Simulation summary

Calculations on Mg₂Co₂Al [Immm, no. 71] with r²SCAN yield a nearest-neighbour spacing d(Co–Co) of 2.36 Å, a shortest Co–Al bond length of 2.40 Å and a shortest Mg–Co bond length of 2.68 Å.